According to HSE06 defect energies in mass action, 4H-SiC grown at T = 1200 °C with anion share 0.8 and doped with Al to 10^17.7 cm^-3 has a log₁₀ of the hole density in cm⁻³ of 16.84 and a dopant chemical potential relative to saturation of -0.461 eV.